Calculated properties

Formula, Symmetry, Method, Energy of mixing from Sc2Ru3Sn and Sc2Mn3Sn in the P-3m1 structure [meV/atom], Poisson's ratio (Hill average), Longitudinal speed of sound in a polycrystal [km/s], Transverse speed of sound in a polycrystal [km/s], Elastic Debye temperature [K]
Sn₂RuMn₅Sc₄, "C2/m, #12", DFT-PBEsol, -3.573, 0.330, 5.168, 2.602, 348.3